tetragonal perovskite barium titanium oxide, titanium-site platinum (PtTi); r2SCAN meta-GGA (remark: the perfect host is probably unstable at 0 K); nearest-neighbour Pt–O distance, charge state 0 2.02 Å; magnitude of the Pt displacement from its lattice site for defect charge 0 0.14 Å; nearest-neighbour Pt–O distance, charge state -1 2.04 Å; magnitude of the Pt displacement from its lattice site for defect charge -1 0.11 Å; nearest-neighbour Pt–O distance, charge state -2 2.03 Å; magnitude of the Pt displacement from its lattice site for defect charge -2 0.12 Å
hafnium zirconate (HfZrO4) (space group Cmmm, #65), hafnium-site platinum (PtHf); HSE06 hybrid DFT; nearest-neighbour Pt–O distance, charge state -1 2.05 Å; magnitude of the Pt displacement from its lattice site for defect charge -1 0.00 Å; nearest-neighbour Pt–O distance, charge state -2 2.06 Å; magnitude of the Pt displacement from its lattice site for defect charge -2 0.00 Å; nearest-neighbour Pt–O distance, charge state -4 1.95 Å; magnitude of the Pt displacement from its lattice site for defect charge -4 1.30 Å
zinc(II) oxide (ZnO), platinum interstitial defect (Pt_{i}); r2SCAN meta-GGA; nearest-neighbour Pt–O distance, charge state +1 1.93 Å; nearest-neighbour Pt–O distance, charge state 0 2.02 Å
ceria (cerium(IV) oxide), cerium-site platinum (PtCe); HSE06 hybrid DFT; nearest-neighbour Pt–O distance, charge state +6 1.91 Å; magnitude of the Pt displacement from its lattice site for defect charge +6 0.54 Å; nearest-neighbour Pt–O distance, charge state +2 1.95 Å; magnitude of the Pt displacement from its lattice site for defect charge +2 0.26 Å; nearest-neighbour Pt–O distance, charge state 0 2.06 Å; magnitude of the Pt displacement from its lattice site for defect charge 0 0.00 Å
wurtzite beryllia, beryllium-site platinum (PtBe); r2SCAN meta-GGA; nearest-neighbour Pt–O distance, charge state +3 1.89 Å; magnitude of the Pt displacement from its lattice site for defect charge +3 0.30 Å; nearest-neighbour Pt–O distance, charge state +1 1.97 Å; magnitude of the Pt displacement from its lattice site for defect charge +1 0.32 Å; nearest-neighbour Pt–O distance, charge state -1 2.08 Å; magnitude of the Pt displacement from its lattice site for defect charge -1 0.10 Å